Compound; Symmetry; Case; Theory; Remark; Ionization potential [eV]
trigonal HgCd2SSe2 (11-20) surface; P3m1; d_slab = 10.6 Å; GGA-PBEsol; -; 5.58
orthorhombic YTeBr; Pmmn; two-dimensional structure, 2 layers thick; rVV10; -; 5.57
trigonal CoSnMgF6 (11-20) surface; P312; d_slab = 8.0 Å; HSE; -; 7.10
tetragonal SnHg2Rb2I4 (101) surface; I4/mmm; d_slab = 18.8 Å; r²SCAN; -; 4.54
monoclinic ordered Sb2SSe0.5Te1.5; Cm; two-dimensional structure, 2 layers thick; DFT-LDA; doubtful; 6.02
AuKBr3; -; thin film exposing the (100) face, film thickness ~11 Å, plane indexed on the ordered lattice, I replacing the outermost Br atoms; GGA-PBEsol; -; 5.40
trigonal Pb2MgS2Se (10-10) surface; P-3m1; d_slab = 14.0 Å; HSE; -; 4.98
FeCr2Se4; C2/m; (010) surface, 3.6 Å film; HSE12; -; 6.02